First-principles data

Within ωB97M-V//ωB97X-D3(BJ), the reaction TiCl3(OAc)(g) + e⁻ → TiCl3⁻(g) + OAc(g) (remark: not checked against measurements) is found to have a thermochemical threshold at 0 K of 1.72 eV.
Within PBEsol ΔSCF on r2SCAN+rVV10 geometries, a surface Al atom (bonded to 5 O; 1.5 Å below the adsorbate-free surface's top heavy atom) beside reacted BCl3 (split into BCl2 (on Al and O) and Cl (on Al)) on clean (0001) face of Al2O3 in the alpha phase (adsorbed at a surface density of 0.73 × 10¹⁴ per cm²) (remark: its lab check passed, but had no case like this; other products may be lower) is found to have an Al 2p3/2 binding energy shift relative to the substrate peak of 0.31 eV.
Within HSE06 on r2SCAN geometries, an O atom (bonded to 3 In; 2.88 Å from the defect) at an O vacancy (charge +2; the missing O was bonded to 3 In and 1 Zn; nearest metals In at 2.4 Å, Zn at 2.5 Å, In at 2.6 Å, In at 2.6 Å and In at 3.4 Å) in amorphous multicomponent oxide with In, Ga and Zn cations in a mole ratio of 2:1:1 (remark: such values missed their lab check; a learned potential made the glass) is found to have a ¹⁷O QCC (C_Q) of 6.76 MHz.
Within LAK on r2SCAN geometries, an H atom (neighbours Ga at 1.64 Å (which has 3 O), In at 2.22 Å (4 O), In at 2.38 Å (5 O); nearest O at 2.60 and 2.63 Å) at an O vacancy holding two H (charge 0; as two H on metals; the missing O was bonded to 2 In, 1 Ga and 1 Zn; nearest metals Ga at 1.8 Å, In at 2.2 Å, In at 2.3 Å, Zn at 2.3 Å and In at 3.6 Å) in amorphous InGaZnO4 generated with a cooling rate of 270 K/ps (remark: such values missed their lab check, which had only other elements; a learned potential made the glass) is found to have a quadrupolar coupling C_Q(²H) of 0.058 MHz and a quadrupolar asymmetry parameter η_Q of 0.23.
interstitial hydrogen in amorphous indium zinc oxide (In:Zn = 1:1) (mean over sites, Fermi level at the conduction band minimum, against ½H2) was studied in HSE06 (relaxed in HSE06) (remark: a learned potential made the glass; not checked against measurements), where its formation energy in charge state +1 equals -1.03 eV.
An N atom (in C4H10N; bonded to 2 C, and to Si of the surface) of reacted SiH2(NEt2)2 (split into C4H12NSi (on O) and C4H10N (on Si)) on amorphous SiO2 after drying, with 1.4 free OH/nm² and exposed, strained Si centers (adsorbed at a surface density of 0.69 × 10¹⁴ per cm²) was studied in r2SCAN ΔSCF on r2SCAN+rVV10 geometries (remark: not checked against measurements; one small patch, and a learned potential made the glass; the surface is metastable, as it has a lower form; other products may be lower), where its core-level N 1s binding-energy shift (relative to N bonded to 2 C and Si in gaseous SiH2(NEt2)2) equals 0.36 eV, its initial-state part of the N 1s shift (relative to N bonded to 2 C and Si in gaseous SiH2(NEt2)2) equals 0.92 eV and its final-state (screening) part of the N 1s shift (relative to N bonded to 2 C and Si in gaseous SiH2(NEt2)2) equals -0.56 eV.
An O atom (neighbours Ga at 1.81 Å (which has 4 O), Ga at 1.88 Å (3 O), Zn at 1.93 Å (4 O); 2.65 Å from the defect) at an O vacancy (charge +1; the missing O was bonded to 2 Ga and 2 Zn; nearest metals Ga at 1.7 Å, Zn at 2.4 Å, Zn at 2.7 Å, Ga at 2.9 Å and Zn at 3.3 Å) in amorphous Ga-Zn-O with Ga:Zn = 1:2 was studied in r²SCAN (remark: not checked against measurements; a learned potential made the glass; it may ionize in a larger cell; this form is never the stable one in HSE06), where its ¹⁷O isotropic hyperfine coupling constant equals -76.0 MHz, its ¹⁷O hyperfine tensor eigenvalue closest to zero equals -64.0 MHz, its principal ¹⁷O hyperfine coupling constant of intermediate magnitude equals -65.0 MHz and its principal ¹⁷O hyperfine coupling constant of largest magnitude equals -100 MHz.
MoOF4 adsorbed on bare (0001) face of cobalt (0.84 nm² surface unit cell) was studied in optB88-vdW//r2SCAN+rVV10 (remark: not checked against measurements; the adsorbed molecule has a nearly broken bond), where its non-dissociative adsorption energy (negative if bound) equals -1.20 eV.
wurtzite GaN (isotropic average) was studied in HSE06 (partly with r2SCAN force constants) + Boltzmann transport (3- and 4-phonon and isotope scattering) (remark: only informally compared with measurements), where its k_L (T = 300 K, boundary scattering length 20 nm) equals 21.4 W/m·K, its k_L (T = 300 K, boundary scattering length 100 nm) equals 60.8 W/m·K and its k_L (T = 300 K, boundary scattering length 1000 nm) equals 144 W/m·K.
An H atom (of a hydroxyl; nearest O at 0.970 and 2.34 Å; its O has Ga at 2.05 Å (which has 4 O), Zn at 2.07 Å (4 O), In at 2.28 Å (5 O)) at interstitial H (charge -1; as a hydroxyl; nearest metals Ga at 2.3 Å, Zn at 2.3 Å, In at 2.6 Å, Ga at 2.8 Å and Ga at 3.0 Å) in amorphous multicomponent oxide with In, Ga and Zn cations in a mole ratio of 1:2:1 was studied in LAK on r2SCAN geometries (remark: such values missed their lab check, which had only other elements; a learned potential made the glass; it may ionize in a larger cell; metals trap two of the electrons, and in HSE06 such forms are almost never as stable as charge +1), where its quadrupolar coupling C_Q(²H) equals 0.289 MHz and its quadrupolar asymmetry parameter η_Q equals 0.04.
Within rev-vdW-DF2//r2SCAN+rVV10, the reaction H(g) → H(surface) on initially clean Si(111)-(2×2) adatom–rest-atom surface after adsorption of 15.6 H atoms per nm² (surface unit cell of 1.53 nm²) (remark: r2SCAN+rVV10 missed its lab check on metals; a rebuilt layer, which a real surface needn't reach) is found to have a mean energy of reaction for building up this coverage from zero of -2.87 eV.
Within HSE06-D3(BJ)//r2SCAN+rVV10 with a ωB97M-V cluster correction, the etch step (*Ge)2SiCl2 + HCl(g) → (*Ge)SiCl3 + *GeH (HCl breaking the Si-Ge back bond; once the site has reacted with 1 Cl2) on Cl-terminated Si0.5Ge0.5(100)-(2×1) with one Cl per dimer atom (fourfold-coordinated Si, initially 2.03/2.09 Å from its Cl neighbors and 2.37/2.43 Å from its Ge neighbors, 2.37 Å bond dissociates, 1.22 nm² simulation cell) (remark: not checked against measurements; includes the strain of a crowded layer; one random arrangement of the alloy; other bonds change too) is found to have an energy of the product state with respect to the non-interacting reactants of 0.11 eV.
H transfer from HCOOH* to iPr-amd* to form HiPr-amd* and HCOO* on Cu(111) (HiPr-amd: N,N'-diisopropylacetamidine, iPr-amd: N,N'-diisopropylacetamidinate) was studied in RPBE//rev-vdW-DF2 (remark: not checked against measurements), where its ΔE_r (each adsorbed species calculated separately) equals -0.71 eV.
Ag migration by the vacancy mechanism in TiC (Fm-3m) (on Ti's site, paired with a vacancy of Ti) was studied in optB86b-vdW on r2SCAN geometries (remark: the same calculation in r2SCAN missed its lab check; a lower path may be missing), where its extrinsic diffusion activation energy (fixed vacancy concentration) equals 3.67 eV.
Within r2SCAN+rVV10, a surface Rh atom (bonded to 9 Rh, and to N and Hf of the adsorbate; 0.2 Å above the adsorbate-free surface's top heavy atom; one of 2 alike) beside the adsorbed product of the step Hf(NMe2)4 → Hf(NMe2)3* + NMe2* on adsorbate-free Rh (111) facet (adsorbed at a surface density of 1.01 × 10¹⁴ per cm²) (remark: the product may have lower forms) is found to have a lower end of the Rh–Rh bond-length range of 2.63 Å, a longest Rh-Rh bond distance of 2.85 Å, an interatomic distance of the Rh-N bond (substrate to adsorbate) of 2.23 Å and an interatomic distance of the Rh-Hf bond (substrate to adsorbate) of 2.76 Å.
an O vacancy with added 2 H near the interface of amorphous SiO2 on amorphous InGaZnO4 (model 2) (0.5 Å into the a-InGaZnO4 from interface 2) was studied in r²SCAN (remark: one site in one model; shallow levels aren't counted; the passivant doesn't stay bonded at the defect; a nearby site is lower; a lower state of another sort isn't counted; includes a wider rearrangement of the stack), where its lowest-formation-energy charge state across the whole amorphous InGaZnO4 band gap equals 4 e.
Nb_Al at the (110) APB in RuAl (No. 221) (shift vector 1/2[1-11], laterally offset from the ideal fault structure) was studied in RPBE on r2SCAN geometries (remark: not checked against measurements), where its E_seg at the site nearest the fault plane, negative for binding equals 0.102 eV and its segregation energy at the lowest-energy site near the fault (negative = bound) equals 0.006 eV.
Within ωB97M-V//ωB97X-D3(BJ), the gas-phase abstraction HfCl4 + SiH3 → HfCl3 + SiH3Cl (remark: this method missed its lab check on transition metals' reaction enthalpies; strong spin-orbit coupling is left out) is found to have a reaction enthalpy ΔH_r (298 K) of 36.0 kJ/mol, a ΔG_rxn (100 °C, 1 bar) of 31.2 kJ/mol, a ΔG_rxn (200 °C, 1 bar) of 30.2 kJ/mol, a ΔG_rxn (300 °C, 1 bar) of 29.3 kJ/mol and a ΔG_rxn (400 °C, 1 bar) of 28.4 kJ/mol.
Within transition-state theory on ωB97M-V//r2SCAN+rVV10, the reaction [C4H11O3P]* + Ru(tmm)(CO)3 → [C4H11O3P]Ru(tmm)(CO)2* + CO (Ru(tmm)(CO)3 = tricarbonyl(trimethylenemethane)ruthenium) at a full inhibitor layer of butylphosphonic acid (bound by BuPO3H2 + OH* → PC4H10O3* + H2O; 4.5 per nm²) on hydroxylated monoclinic ZrO2(-111) with 4.5 bridging OH nm⁻² (surface cell area 1.33 nm², p = 10 Pa) (remark: not checked against measurements; the reference layer relaxed to a lower form; the separated products may be too high; with estimated vibrations) is found to have an E_a for desorption of the gaseous product (Arrhenius, 250 °C) of 0.47 eV and a log10 of the first-order rate constant for desorption of the gaseous product in s⁻¹ at 250 °C of 7.6.
The jump of one host Si atom into a neighboring Si vacancy in ZrSi2 (Cmcm) (2.6 Å jump with fractional vector -0.5, 0, -0.5, from the 4c Si site whose nearest neighbor is Si at 2.60 Å to an equivalent one) was studied in RPBE + a wind-force scattering model (remark: the same calculation in r2SCAN missed its lab check; the scattering model may not suit this case; its sign is often wrong in transition metals), where its electromigration wind-force coefficient K, Z*_wind × ρ, with j parallel to the jump vector (negative = force in the direction of electron flow) equals -209 micro-ohm cm.
A C atom (in C2H6Ga; bonded to 3 H and Ga; one of 2 alike) of reacted GaMe3 (split into C2H6Ga (on O) and CH3 (on Zn)) on hydroxylated (0001) slab of wurtzite ZnO (bridging OH: 5.6 nm⁻²) (adsorbed at a surface density of 0.92 × 10¹⁴ per cm²) was studied in PBEsol ΔSCF on r2SCAN+rVV10 geometries (remark: not checked against measurements; the slab has an unscreened polarization field; other products may be lower), where its C 1s XPS chemical shift vs. gas-phase Ga(CH3)3 (C bonded to 3 H and Ga) equals -2.30 eV.
a Si dangling bond (backed by three Si) near the interface of SiO2 on Si0.75Ge0.25(001) strained to Si (0.8 Å into the Si0.75Ge0.25 from interface 2, total charge 0, reaction: Si-H + HF → Si-F + H2) was studied in r2SCAN+rVV10 + transition-state theory with a kT/h prefactor (remark: one path at one site in one model; not checked against measurements), where its log10(k_forward [s⁻¹]), ZPE included, at 125 °C equals -3.5, its log10(k_forward [s⁻¹]), ZPE included, at 400 °C equals 3.4, its log10 k_−1 (k_−1 in s⁻¹, reverse step, ZPE-corrected) at 125 °C equals -9.1 and its log10 k_−1 (k_−1 in s⁻¹, reverse step, ZPE-corrected) at 400 °C equals 0.1.
a parallel bilayer of BN in Ab Ab stacking (under 0.5 GPa of vertical compressive stress, atomic planes lettered upward, capitals mark anions) was studied in HSE06-D3(BJ) on r2SCAN+rVV10 geometries (remark: not checked against measurements; sensitive to the layer spacing, which this method didn't relax), where its energy (enthalpy) relative to Ab Bc stacking equals 26.60 meV per unit cell.
the reaction Ir(CH2CHCH2)3(g) + Al(CH3)3(g) → IrAl(s) + 6 C2H4(g) was studied in ωB97M(2) with measured sublimation enthalpies and rev-vdW-DF2's formation energy of the solid (remark: the same calculation in ωB97M-V missed its lab check), where its enthalpy change of the reaction at 298 K equals 0.42 eV.
Within r2SCAN+rVV10, SiMe3(NMe2) adsorbed on bare TiN(111), ending in Ti (non-dissociative adsorption, θ = 1.08 nm⁻²) (remark: the slab's magnetism is unchecked; the slab's magnetism is probably much exaggerated; at best metastable, as a reacted form is lower in r2SCAN+rVV10) is found to have a net Bader charge of the adsorbate of -0.46 e, a work function shift upon adsorption of -1.62 eV and a size of the Hirshfeld-partitioned spin moment on the adsorbed species of 0.64 Bohr magnetons.
Within transition-state theory on rev-vdW-DF2//r2SCAN+rVV10, MoCl5 adsorbed on bare (110) face of tungsten (1.13 nm² surface unit cell) (remark: this method missed its lab check on desorption; a lower, reacted state exists; its electronic state is in doubt) is found to have an Arrhenius parameter E_a of molecular desorption at 250 °C of 6.08 eV, a log10[k_des,mol (s⁻¹)] at 150 °C of -54.2, a log10[k_des,mol (s⁻¹)] at 250 °C of -40.3, a log10[k_des,mol (s⁻¹)] at 350 °C of -31.0 and a log10[k_des,mol (s⁻¹)] at 450 °C of -24.2.
Within harmonic transition-state theory on rev-vdW-DF2, the bond-breaking step CH3CH(CH3)OH* → CH3CH(CH2)OH* + H* on fluorine-precovered iridium (111), 11.6 F nm⁻² (1.03 nm² surface supercell) (remark: this method missed its lab check on clean surfaces' barriers; may be too fast, as any rise to the separated fragments isn't counted) is found to have a log10(k_f/s⁻¹) at 200 °C of 8.6, a log10(k_f/s⁻¹) at 300 °C of 9.3 and a log10(k_f/s⁻¹) at 400 °C of 9.8.
Within r2SCAN-D4//ωB97X-D3(BJ), SiH4 oxidative addition at Rh(Me-amd)(CO)2 forming RhH(Me-amd)(SiH3)(CO)2 in the gas phase (Me-amd: N,N'-dimethylacetamidinate) (remark: the same calculation in ωB97M-V missed its lab check on transition metals' reaction enthalpies) is found to have a reaction enthalpy ΔH_r (298 K) of -12.3 kJ/mol.
Within B2GP-PLYP-D3(BJ)//ωB97X-D3(BJ), the gas-phase dissociative ionization e⁻ + HfCl(OMe) → HfCl⁺ + OCH3 + 2 e⁻ (remark: not checked against measurements; the spin-orbit correction may lower a closed shell slightly too much) is found to have a thermochemical threshold at 0 K of 12.48 eV.
(Mg, Si)-codoped w-GaN with Mg on 4.17% and Si on 4.17% of cation sites (no applied stress, one SQS realization with cell contents Ga44Mg2Si2N48, uniformly poled (one domain)) was studied in GGA-PBEsol (remark: not checked against measurements), where its 33 component of the piezoelectric stress tensor e equals 0.78 C m⁻², its 31 component of the piezoelectric stress tensor e equals -0.44 C m⁻², its 15 component of the piezoelectric stress tensor e equals -0.30 C m⁻² and its substrate-clamped piezoelectric coefficient (e31,f) equals -0.63 C m⁻².
Within RPBE//rev-vdW-DF2, SiFN(CH3)2(a) → SiN(CH3)2(a) + F(a) on the (110) face of CsCl-prototype RuSi terminated by both Ru and Si is found to have a reaction barrier measured from the adsorbed reactant of 0.62 eV.
Within HSE06, Sb substituting for the Si atom at a dangling-bond site (three C back bonds) near the interface between SiO2 and the polar faces of 4H-SiC (distance from interface 1 0.8 Å, within 4H-SiC, (0001) Si-face in contact with SiO2) (remark: one site in one model) is found to have a net magnetic moment (spin only) in charge state 0 of 0.00 Bohr magnetons, a d(Sb–C), shortest bond of the Sb atom, q = 0 of 2.143 Å and an intrinsic atomic orbital charge, Sb atom, q = 0 of 0.84 e.